Q: What does r2SCAN+rVV10 give for a C atom (bonded to O and Co) of intact adsorbed CoCp(CO)2 on pristine AlN(101̄0) (coverage 1.08 × 10¹⁴ cm⁻²)?
A: The C-O bond distance is 1.19 Å, the C-Co bond distance is 1.66 Å and the vertical distance above the highest heavy atom of the adsorbate-free surface is 2.0 Å.

Q: What does r2SCAN+rVV10 give for a C atom (bonded to O and Mo; one of 3 alike) of intact adsorbed Mo(CO)6 on clean (111) surface of platinum (coverage 0.94 × 10¹⁴ cm⁻²) (remark: at best metastable, as a reacted form is lower)?
A: The C-O bond distance is 1.14 Å, the C-Mo bond distance is 2.00 Å and the vertical distance above the highest heavy atom of the adsorbate-free surface is 3.8 Å.

Task: estimate the r2SCAN+rVV10 result for a C atom (bonded to O and Mo, and to Ti of the surface) of intact adsorbed Mo(CO)6 on pristine C54 TiSi₂(001) (coverage 0.64 × 10¹⁴ cm⁻²) (remark: the thin slab distorts; the surface is metastable, as it has a lower form; at best metastable, as a reacted form is lower).
Answer: C-O bond distance 1.20 Å, C-Mo bond distance 2.00 Å, r(C_ads–Ti_surf) 2.38 Å and vertical distance above the highest heavy atom of the adsorbate-free surface 2.1 Å

Q: What does r2SCAN+rVV10 give for a C atom (bonded to O, and to Hf of the surface) of intact adsorbed CO on amorphous HfO₂ surface with F at an areal density of 6.7 atoms/nm² (coverage 0.84 × 10¹⁴ cm⁻²) (remark: one small patch, and a learned potential made the glass; the surface is metastable, as it has a lower form)?
A: The C-O bond distance is 1.12 Å, the r(C_ads–Hf_surf) is 2.54 Å and the vertical distance above the highest heavy atom of the adsorbate-free surface is -0.2 Å.